Computed values

amorphous In-Ga-Zn oxide (In:Ga:Zn = 2:1:2), O atom (bonded to 1 In, 1 Ga and 1 Zn; 2.96 Å from the defect) at interstitial H (charge +1; as a hydroxyl; nearest metals Ga at 2.4 Å, Zn at 2.4 Å, Ga at 2.9 Å, Zn at 3.0 Å and In at 3.3 Å) by r2SCAN (remark: such values missed their lab check; a learned potential made the glass) => ¹⁷O QCC (C_Q) 5.17 MHz, EFG asymmetry parameter η 0.78
amorphous oxide with a metal composition of In:Ga:Zn = 1:3:6, O atom (bonded to 1 In, 1 Ga and 2 Zn; 2.63 Å from the defect) at interstitial H (charge +1; as a hydroxyl; nearest metals Zn at 2.3 Å, Zn at 2.4 Å, Zn at 2.5 Å, Ga at 2.8 Å and Zn at 2.8 Å) by LAK on r2SCAN geometries (remark: such values missed their lab check; a learned potential made the glass) => ¹⁷O QCC (C_Q) 4.72 MHz
amorphous ternary oxide containing gallium and zinc in a mole ratio of 1 to 1, O atom (bonded to 2 Ga and 1 Zn; 3.26 Å from the defect) at an O vacancy (charge 0; the missing O was bonded to 2 Ga and 1 Zn; nearest metals Ga at 1.4 Å, Zn at 1.9 Å, Ga at 2.0 Å, Ga at 3.3 Å and Ga at 3.4 Å) by r2SCAN (remark: such values missed their lab check; a learned potential made the glass) => ¹⁷O QCC (C_Q) 5.01 MHz, EFG asymmetry parameter η 0.30
amorphous ternary oxide containing indium and zinc in a mole ratio of 1 to 2, O atom (bonded to 2 In and 2 Zn; 2.92 Å from the defect) at an O vacancy holding one H (charge +1; as H on metal; the missing O was bonded to 2 In and 2 Zn; nearest metals Zn at 2.0 Å, In at 2.1 Å, Zn at 2.1 Å, In at 2.5 Å and Zn at 2.9 Å) by HSE06 on r2SCAN geometries (remark: such values missed their lab check; a learned potential made the glass) => ¹⁷O QCC (C_Q) 3.25 MHz